Task: estimate the HISS result for V_O defect in the interface region of a-HfO<sub>2</sub> on a-Al<sub>2</sub>O<sub>3</sub> (site with 2 Al and 1 Hf neighbors in amorphous Al<sub>2</sub>O<sub>3</sub>, 0.9 Å away from interface 1) (remark: one site in one model; a metastable level in HSE06; a lower structure may be missing; the same calculation in HSE06 missed its lab check).
Answer: +2/+1 trap level above the valence band edge of amorphous HfO<sub>2</sub> 4.61 eV

Task: estimate the HSE06 result for V_O + 2 H near the a-HfO<sub>2</sub>/a-SiO<sub>2</sub> interface (z = 5.5 Å into amorphous HfO<sub>2</sub>, with z = 0 at interface 1) (remark: one site in one model; a metastable level; this method missed its lab check).
Answer: +2/+1 trap level above the valence band edge of amorphous HfO<sub>2</sub> 4.90 eV and +1/0 trap level above the valence band edge of amorphous HfO<sub>2</sub> 2.47 eV

Task: estimate the HSE06 result for H interstitial close to the Ge(001)/HfO<sub>2</sub> interface (0.5 Å into the Ge from interface 2, the lower (001) face of Ge against HfO2, bonded to 1 O at charge +1, bonded to 1 O at charge -1) (remark: one site in one model; one charge is only metastable; the H stays a proton, with its electrons on the stack's own atoms; its depth differs with its charge; this method missed its lab check).
Answer: 0/-1 trap level above the valence band edge of amorphous HfO<sub>2</sub> 0.18 eV and (0/-1) charge transition level below the CBM of amorphous HfO<sub>2</sub> 5.37 eV

Task: estimate the HSE06+D3(BJ) result for a near-interface V_W in a-HfO<sub>2</sub>/1L WSe<sub>2</sub> (3.2 Å into monolayer WSe<sub>2</sub> from interface 1, site bonded to 6 Se) (remark: one site in one model; a metastable level; the carrier is trapped on other atoms nearby; the defect moves or rebonds away from this site; this method missed its lab check).
Answer: 0/-1 trap level above the valence band edge of amorphous HfO<sub>2</sub> 2.86 eV and (0/-1) charge transition level below the CBM of amorphous HfO<sub>2</sub> 2.70 eV